According to r²SCAN+rVV10, GePb₂SiC₃Sn [Pmm2] (remark: doubtful: it includes the strain energy of another functional's geometry) has a mixing enthalpy with respect to Pmm2 GeSi₃C₃Sn and Pmm2 GePb₃C₃Sn of 65.98 meV/atom.